{"formula": "M-type LuTaO4", "sg": "C2/c", "case": "(010) surface, 10.9 Å film", "xc": "HSE06@PBE", "E_vac − E_VBM [eV]": 8.46}
{"formula": "Pb4Se5Sn", "sg": "R-3m, rhombohedral", "case": "I dopant on a Se site (site 2 of 3), substitution level 1/20", "xc": "GGA-PBEsol", "substitutional energy [eV]": 0.33}
{"formula": "CoNiSi2", "sg": "Pmc21, orthorhombic", "case": "(0 1 0) surface, 17.3 Å thin film", "xc": "GGA-PBEsol", "average nearest-neighbour interatomic distance [Å]": 2.242, "distance between the top and bottom atomic planes of the slab [Å]": 16.29, "minimum interatomic distance [Å]": 2.192}
{"formula": "C54 TiGe2", "sg": "Fddd", "case": "(001) surface, 6.6 Å film", "xc": "GGA-PBE", "D(E) averaged from about 0.2 eV below to about 0.2 eV above EF [states/eV per atom]": 1.047}